{"formula": "PbSi3C3Sn", "sg": "P3m1", "xc": "PET-OMAD-S (machine-learned potential)", "lowest optical phonon at the zone centre (negative if imaginary) [cm⁻¹]": 24.09}
{"formula": "As₂Sb₂SeSTe₄", "sg": "No. 44", "xc": "PET-OMat-S (machine-learned potential)", "lowest optical phonon at the zone centre (negative if imaginary) [cm⁻¹]": -102.2}
{"formula": "Sn₂Pb₂CGe₃", "sg": "No. 160", "xc": "PET-OMat-S (machine-learned potential)", "lowest optical phonon at the zone centre (negative if imaginary) [cm⁻¹]": 24.39}
{"formula": "HfZrS₃Se", "sg": "No. 156", "case": "(0001)-plane biaxial strain: +2.4%", "xc": "PBE+D3(BJ)", "lowest optical phonon at the zone centre (negative if imaginary) [cm⁻¹]": 26.79}
{"formula": "InAlO3", "sg": "R3m", "case": "on the lattice of GaAlO3", "xc": "PBE+D3(BJ)", "lowest optical phonon at the zone centre (negative if imaginary) [cm⁻¹]": 62.17}
{"formula": "silver gallate", "sg": "No. 122", "xc": "MACE-MPA-0 (machine-learned potential)", "lowest optical phonon at the zone centre (negative if imaginary) [cm⁻¹]": 32.83}
{"formula": "HfZrO4", "sg": "P-4m2", "case": "-1.5% uniaxial strain along [001], other dimensions held", "xc": "PBE", "remark": "doubtful", "lowest optical phonon at the zone centre (negative if imaginary) [cm⁻¹]": 86.80}
{"formula": "orthorhombic tridymite (silicon(IV) oxide)", "sg": "No. 20", "case": "(001)-plane biaxial strain: -2%", "xc": "non-SCC DFTB (tight binding)", "lowest optical phonon at the zone centre (negative if imaginary) [cm⁻¹]": 59.82}